DFT results

| Crystal | Space group | System | Method | Remark | Result |
|---|---|---|---|---|---|
| β-Ti3Au | Pm-3n | erbium-for-titanium substitution (Er_Ti), substitution level 1/24 | DFT (PBEsol) | - | density of states within about 0.4 eV of the Fermi energy 1.277 states/eV per atom; spin polarization near the Fermi level -11.45 %; total magnetization of the cell 2.999 μ_B; maximum spin magnetic moment on a single atom 2.615 μ_B |
| Sr3NiAg | P-1 | neutral Ni vacancy, 30-atom cell | hybrid DFT (HSE06) | - | density of states within about 0.4 eV of the Fermi energy 0.665 states/eV per atom |
| B2 cobalt monosilicide | - | indium-for-silicon substitution (In_Si), substitution level 1/16 | hybrid DFT (HSE06) | - | density of states within about 0.4 eV of the Fermi energy 0.142 states/eV per atom; spin polarization near the Fermi level 14.89 %; total magnetization of the cell 13.47 μ_B; maximum spin magnetic moment on a single atom 1.129 μ_B |
| Ti5Ge3 | P-31m | bismuth-for-germanium substitution (Bi_Ge), substitution level 1/18 | r2SCAN+SOC | - | density of states within about 0.4 eV of the Fermi energy 0.697 states/eV per atom |
| Ti4CrAlN2 | P-6m2 | neutral aluminum-site vacancy (V_Al), 32-atom supercell | DFT-LDA | doubtful: the run may have ended in a false, metastable or unconverged electronic or spin state | density of states within about 0.4 eV of the Fermi energy 1.094 states/eV per atom; total magnetization of the cell 0.000 μ_B; maximum spin magnetic moment on a single atom 0.000 μ_B |
| Au4In3Sb | I4/mmm | neutral gold-site vacancy (V_Au) (next to 5 In and 1 Sb), 32-atom supercell | HSEsol | doubtful | density of states within about 0.4 eV of the Fermi energy 0.301 states/eV per atom |
| Ca5Ir3O12 | P-62m | phosphorus-for-oxygen substitution (P_O) (5-fold site), substitution level 1/24 | BLYP | doubtful: the average over energy may be far from the value at the Fermi level itself, and can even change the other way | density of states within about 0.4 eV of the Fermi energy 0.530 states/eV per atom |
| Ca3Mg2Ga | C2/m | aluminum-for-gallium substitution (Al_Ga), substitution level 1/6 | hybrid DFT (HSE06) | - | density of states within about 0.4 eV of the Fermi energy 0.581 states/eV per atom |